| Formula | Symmetry | Case | Method | Remark | Result |
|---|---|---|---|---|---|
| In2CTe | R3m | ε_biax = +1% in the (0001) plane | MACE-MPA-0 (machine-learned potential) | - | lowest optical phonon at the zone centre (negative if imaginary) 46.54 cm⁻¹ |
| SrVO3 | Pm-3m | lattice parameters set to SrMoO3 values | revTPSS | - | computed band gap 0.0 eV |
| Mg2SnSiO6 | R3 | - | DFT-PBE | - | volume 10 Å³ per atom |
| SrCu4As2 | R-3m | -2% biaxial strain in the (0001) plane | MS2 | - | density of states within about 0.2 eV of the Fermi level 0.272 states/eV per atom |
| NaTi2O3 | P-3m1 | -3.6% [11-20] uniaxial strain | DFT-PBE | - | density of states within about 0.2 eV of the Fermi level 0.337 states/eV per atom; energy relative to the unstrained cell 10.14 meV/atom; uniaxial stress, positive in tension -8.389 GPa |
| Ti5CN4 | C2/m | - | DFT (LDA) | doubtful: it includes the strain energy of another functional's geometry | formation energy -2.0 eV per atom |
| ordered AgIn0.5Al0.5Se2 | Aem2 | - | PBE+D3(BJ) | doubtful: it includes the strain energy of another functional's geometry | formation energy -0.4 eV per atom |
| ReMoO6 | P4/mmm | - | DFT-PBEsol | - | density of states within about 0.2 eV of the Fermi level 0.157 states/eV per atom |
| 1T-CrS2 | - | -2.4% [1-100] uniaxial strain | rev-vdW-DF2 | - | volume 17 Å³ per atom |
| ordered InTe0.5Se0.5 | R3m | ε_biax = -4.5% in the (0001) plane | PBE0@PBE | - | computed band gap 1.8 eV |
| CoNiGeSi | P21 | ε_biax = -1.5% in the (010) plane | DFT (LDA) | - | density of states within about 0.2 eV of the Fermi level 0.480 states/eV per atom |
| BiInSe2Te | R3m | - | PBE0 | - | computed smallest direct gap 1.413 eV |
| In4PAs3 | Pmm2 | +1.2% biaxial strain in the (001) plane | LAK | - | computed smallest direct gap 0.423 eV |
| TaNbO5 | P2/m | ε_biax = +1.5% in the (001) plane | HSE06@PBE | - | computed smallest direct gap 4.245 eV |
| ordered Ba0.5Ca0.5ZrO3 | Cmmm | - | PET-OMAD-S (machine-learned potential) | - | volume 14 Å³ per atom |
| InGaAlN3 | P3m1 | - | HSE06@PBE | - | computed smallest direct gap 1.577 eV |
| ordered MgSn0.5Si0.5N2 | I-4 | ε_biax = +4.5% in the (001) plane | HSE06@PBE | - | computed smallest direct gap 3.447 eV |
| LiPSe2 | C2/m | - | PET-OMat-S (machine-learned potential) | without LO-TO splitting | highest zone-center phonon 382 cm⁻¹ |
| ordered Si0.5Ge2.5N4 | Pm | ε_biax = +3% in the (001) plane | DFT-PBEsol | - | electron effective mass 0.27 electron masses |
| Sr3O2S | P-3m1 | - | MACE-MPA-0 (machine-learned potential) | - | bulk modulus 65 GPa |
| Au3AgIn | P3m1 | +2% biaxial strain in the (0001) plane | PET-OMat-S (machine-learned potential) | - | energy relative to the unstrained cell 6.230 meV/atom; mean in-plane stress, positive in tension 2.410 GPa |
| Ru2Ni3Si10 | I4/mmm | - | DFT (LDA) | - | volume 14 Å³ per atom |
| ordered ZnTe0.5Se0.5 | P-4m2 | ε_biax = -1% in the (100) plane | PET-MAD-S 1.6 (machine-learned potential) | - | volume 25 Å³ per atom |
| WHfS2Te2 | P-6m2 | ε_biax = -3% in the (0001) plane | DFT-r2SCAN | - | density of states within about 0.2 eV of the Fermi level 0.359 states/eV per atom |